Simulation summary

compound  theory  remark  n-type Schottky barrier height [eV]  p-type Schottky barrier height [eV]
Pd(110)/LaOS(201) interface, coincidence cell 4  r²SCAN+rVV10 with HSE06 band edges  this method failed a lab check: a barrier's change between two metals on one substrate  1.76  0.756